Calculated properties

RuCp2 adsorbed on α-cristobalite SiO2(101) with 4.9 Si-CH3 per nm², coverage 0.61 per nm², intact by r2SCAN+rVV10 -> shortest nonbonded distance from adsorbate Ru to surface H 3.04 Å